Calculations on gaseous GeCl2(OiPr) (name: dichloro(isopropoxo)germanium) with CCSD(T)//ωB97X-D3(BJ) (remark: not checked against measurements; the ion is at best metastable) yield an adiabatic IP of 7.77 eV. With ωB97M-V//ωB97X-D3(BJ), we obtain for gaseous Pd(dmap) (name: (1-dimethylamino-2-propoxo)palladium) (remark: not checked against measurements) an adiabatic IP of 6.83 eV. With ωB97M-V//ωB97X-D3(BJ), we obtain for gaseous GaMe2(hmds) (name: (bis(trimethylsilyl)amido)dimethylgallium) (remark: not checked against measurements) an adiabatic IP of 7.67 eV, an EA (adiabatic) of 0.14 eV and a VDE of the anion of 1.30 eV. Calculations on gaseous V(NtBu)H2 (name: (tert-butylimido)dihydridovanadium) with ωB97M-V//ωB97X-D3(BJ) (remark: not checked against measurements) yield an IE_ad (rearranged cation structure) of 5.94 eV. With B2GP-PLYP-D3(BJ)//ωB97X-D3(BJ), we obtain for gaseous Co(CO)2(NO)(thf) (name: dicarbonyl(nitrosyl)(tetrahydrofuran)cobalt) (remark: not checked against measurements) an adiabatic IP of 7.03 eV, an adiabatic electron affinity (AEA) with the anion as a loose complex of fragments of 1.11 eV and an anion VDE (anion is a weakly bound complex of fragments) of 2.00 eV. Calculations on gaseous Fe(C4H6)(CO) (name: (butadiene)(carbonyl)iron) with ωB97M-V//ωB97X-D3(BJ) (remark: not checked against measurements; unsure, as CCSD(T) disagrees; spin-contaminated) yield an adiabatic IP of 6.39 eV. Calculations on gaseous BMe2(tBu) (name: (tert-butyl)dimethylborane) with r2SCAN-D4//ωB97X-D3(BJ) yield an adiabatic IP of 8.35 eV.